DFT results

formula & space group & method & remark & largest principal value of the conduction-band effective mass tensor [m_e] & mh* along the heaviest direction [m_e] \\
\hline
Sc2FeCuO5 & No. 187 & r2SCAN+U & or more & 50 & 50 \\